First-principles data

Nb4B2SnP (P-6m2, hexagonal), neutral Sn self-interstitial, vs. pure elements, 32 atoms/cell by LAK (remark: doubtful: it includes the strain energy of another functional's geometry) → formation energy E_f 8.7 eV
Ca2CrTaO6 (C2/m, monoclinic), neutral Ca vacancy, vs. pure elements, 40 atoms/cell by r2SCAN+rVV10 (remark: not the ground state) → formation energy E_f 7.3 eV
Ga3AlP3Sb (R3m, rhombohedral), neutral P vacancy (next to 4 Ga), vs. pure elements, 32 atoms/cell by LDA (remark: doubtful: it includes the strain energy of another functional's geometry) → formation energy E_f 2.2 eV
MgGa2Al2 (I4/mmm, tetragonal), neutral Al antisite on the Mg site, vs. pure elements, 45 atoms/cell by PET-OMat-S (machine-learned potential) → formation energy E_f 0.8 eV
In2GaAlAs4 (I-42m), neutral In interstitial, 40-atom cell, from the pure elements by HSE06 (remark: doubtful: it includes the strain energy of another functional's geometry) → formation energy E_f 2.9 eV
Ag2CuAl2 (R-3m, rhombohedral), neutral Al vacancy, vs. pure elements, 35 atoms/cell by PBEsol → formation energy E_f 1.1 eV
Hg4SiSe6 (Cc, monoclinic), neutral Si vacancy, vs. pure elements, 44 atoms/cell by r2SCAN+D4+SOC (remark: doubtful: it includes the strain energy of another functional's geometry) → formation energy E_f 3.0 eV
InGa6As6Sb (Cm, monoclinic), neutral As antisite on the Ga site (site 6 of 6), vs. pure elements, 42 atoms/cell by LDA (remark: doubtful: it includes the strain energy of another functional's geometry) → formation energy E_f 1.8 eV
B4PAs2Sb (R3m, rhombohedral), neutral As vacancy (site 1 of 2), vs. pure elements, 32 atoms/cell by PBEsol (remark: doubtful: the cell, or its vacuum, may be too small for this result) → formation energy E_f 4.2 eV
Ga6P3As2Sb (Pm, monoclinic), neutral interstitial F, vs. pure elements, 24 atoms/cell by r2SCAN → formation energy E_f -1.8 eV
La4PtSeS2 (P2/m, monoclinic), neutral La vacancy (next to 1 Pt, 3 S and 2 Se), vs. pure elements, 32 atoms/cell by HSE06 (remark: doubtful: it includes the strain energy of another functional's geometry) → formation energy E_f 3.0 eV
RbMg4Sb3 (R-3m), neutral Rb interstitial, 32-atom cell, from the pure elements by PBEsol → formation energy E_f 1.4 eV
LaAuO3 (P21/m, monoclinic), neutral interstitial Cu, vs. pure elements, 30 atoms/cell by LDA (remark: doubtful: it includes the strain energy of another functional's geometry) → formation energy E_f 1.8 eV
CuGaSi2O6 (R3, rhombohedral), neutral Ga antisite on the Cu site, vs. pure elements, 40 atoms/cell by r2SCAN → formation energy E_f 2.0 eV
Mg2AgInS4 (Cm, monoclinic), neutral Ag self-interstitial, vs. pure elements, 32 atoms/cell by PBEsol → formation energy E_f 1.7 eV
Ca3Ni2Ga3 (P-1, triclinic), neutral Ga antisite on the Ni site, vs. pure elements, 32 atoms/cell by PBEsol → formation energy E_f 0.1 eV
LiH2AsOF6 (Imma, orthorhombic), neutral Li vacancy, vs. pure elements, 44 atoms/cell by HSE06 (remark: doubtful: it includes the strain energy of another functional's geometry) → formation energy E_f 7.4 eV
MgPb2Sn2Se5 (Imm2, orthorhombic), neutral Se vacancy (next to 4 Pb and 2 Sn), vs. pure elements, 30 atoms/cell by HSE06 (remark: doubtful: it includes the strain energy of another functional's geometry) → formation energy E_f 2.2 eV
LuAlO3 (Imma), neutral Li interstitial, 40-atom cell, from the pure elements by r2SCAN+rVV10 → formation energy E_f 4.4 eV
V2NiAu (P4/mmm, tetragonal), neutral Au vacancy, vs. pure elements, 32 atoms/cell by HSE06 (remark: doubtful: it includes the strain energy of another functional's geometry) → formation energy E_f 2.7 eV
YV2Al4 (I4/mmm, tetragonal), neutral vanadium vacancy, vs. pure elements, 28 atoms/cell by optPBE-vdW (remark: doubtful: it includes the strain energy of another functional's geometry) → formation energy E_f 2.4 eV
La5Ga2Sn (I4/mcm, tetragonal), neutral Ga antisite on the La site (6-fold site), vs. pure elements, 32 atoms/cell by LDA (remark: doubtful: it includes the strain energy of another functional's geometry) → formation energy E_f 0.2 eV
BiSb5Se3Te6 (P3m1, trigonal), neutral Bi antisite on the Se site (next to 6 Sb), vs. pure elements, 45 atoms/cell by MS-B86bl (remark: doubtful: it includes the strain energy of another functional's geometry) → formation energy E_f 1.4 eV
NbCuIn2 (P4/mmm, tetragonal), neutral Nb vacancy, vs. pure elements, 32 atoms/cell by HSE06 (remark: doubtful: it includes the strain energy of another functional's geometry) → formation energy E_f 0.5 eV
Nb3Cu (P4/nmm, tetragonal), neutral Nb vacancy (next to 1 Cu and 13 Nb), 32-atom simulation cell, Cu-rich chemical potentials by HSE06 (remark: doubtful: it includes the strain energy of another functional's geometry) → formation energy E_f 3.3 eV
InBi4Se7 (P-3m1), neutral Se vacancy (site 2 of 4), 36-atom cell, from the pure elements by HSE06+D3(BJ) (remark: doubtful: it includes the strain energy of another functional's geometry) → formation energy E_f 1.5 eV
NbMo3C2N2 (P-6m2, hexagonal), neutral C antisite on the N site, vs. pure elements, 32 atoms/cell by LDA (remark: doubtful: it includes the strain energy of another functional's geometry) → formation energy E_f 2.1 eV
HfTeH2 (R3m, rhombohedral), neutral H vacancy (site 2 of 2), vs. pure elements, 64 atoms/cell by LAK (remark: doubtful: it includes the strain energy of another functional's geometry) → formation energy E_f 0.4 eV
WMoS2SeTe (P3m1, trigonal), neutral Mo vacancy (next to 6 Te), vs. pure elements, 36 atoms/cell by r2SCAN (remark: doubtful: it includes the strain energy of another functional's geometry) → formation energy E_f 2.5 eV
MgNi4Al8 (C2/m, monoclinic), neutral Ni antisite on the Al site (10-fold site), vs. pure elements, 26 atoms/cell by LDA (remark: doubtful: it includes the strain energy of another functional's geometry) → formation energy E_f -0.3 eV
Nb14PtSn (Cmmm), neutral Pt-on-Nb antisite (site 2 of 6), 32-atom cell, from the pure elements by PBEsol → formation energy E_f -1.3 eV
Sr5Cu2O8 (I4/mmm, tetragonal), neutral Sr vacancy (site 2 of 2), vs. pure elements, 45 atoms/cell by r2SCAN+D4 → formation energy E_f 8.0 eV